First-principles data

We ran revPBE+D3(BJ) on CdHgSSe in R3m (under uniaxial strain of -1.5% in the [0001] direction) and found that its energy relative to the unstrained structure is 0.937 meV/atom and its stress along the uniaxial loading direction (positive for tension) is -0.733 GPa. We ran DFT (PBEsol) on Sb2Al3P4As in R3m and found that its volume is 24.6 Å3/atom. We ran HSE06@PBE on W3MoO12 in P4/mmm and found that its calculated min. direct gap is 1.875 eV. When Mo6SnS8 Chevrel phase is calculated with DFT (PBEsol), the E_form is -0.76 eV/atom. When rhombohedral potassium niobium oxide in R3m (biaxially strained by -1% in the (0001) plane) is calculated with DFT (PBEsol), the energy relative to the unstrained structure is 2.529 meV/atom and the direction-averaged in-plane stress σip (positive for tension) is -3.235 GPa. We ran BLYP on RbLiSr2Cl6 in P4/mmm (under 3 GPa) (remark: doubtful) and found that its directionally averaged hole effective mass (harmonic mean) is 2.485 m₀. We ran vdW-DF on Ru2Co in P-62m (remark: doubtful: it includes the strain energy of another functional's geometry) and found that its E_form is 0.18 eV/atom. When LaAg2Al3 in P6/mmm is calculated with DFT (r2SCAN), the elastic stiffness constant C33 is 179.1 GPa, the elastic stiffness constant C44 is 58.56 GPa, the Poisson's ratio (Voigt–Reuss–Hill average) is 0.249, the longitudinal acoustic velocity (polycrystalline average) is 5.200 km s⁻¹, the transverse acoustic velocity vT in polycrystalline form is 3.008 km s⁻¹ and the ΘD (elastic) is 367.2 K.